Simulation summary

| formula | symmetry | case | functional | calculated energy gap [eV] |
|---|---|---|---|---|
| barium vanadium sulfide | C222_1 | - | DFT-HSE06 | 0.00 |
| intermetallic ZrCuAl(10-10) | P-62m | 5.7 Å film | DFT-HSE06 | 0.00 |